Simulation summary

| Formula | System | Method | Remark | Harmonic frequency [cm⁻¹] |
|---|---|---|---|---|
| amorphous InGaZnO4 surface carrying 6.9 × 10¹⁴ OH/cm² | band of the O-H stretch of weakly hydrogen-bonded OH bonded to two Zn (one mode per cell) at the reacting site after the step O-H* + TiCl4 → O-TiCl3* + HCl, 1.2 nm² cell | PBEsol | such values missed their lab check in r2SCAN+rVV10; one small patch, and a learned potential made the glass; the product may have lower forms | 3621 |